formula & space group & system & method & remark & result \\
\hline
MgYAl4 & Immm, orthorhombic & - & PET-OMAD-S (machine-learned potential) & - & incompressibility 62 GPa \\
CuHg2BSe4 & I-4, tetragonal & Zn_Cu, 1 in 5 & hybrid DFT (HSE06) & - & ΔE_sub 0.10 eV \\
BiInSb6Te12 & P1 & neutral Sb vacancy (site 1 of 6), 40-atom cell, from the pure elements & mBEEF & doubtful: it includes the strain energy of another functional's geometry & E_form 1.76 eV \\
Y2Pt3Pd3 & Pmmm, orthorhombic & Ag_Pt (site 3 of 3), 1 in 12 & hybrid DFT (HSE06) & - & ΔE_sub 0.67 eV \\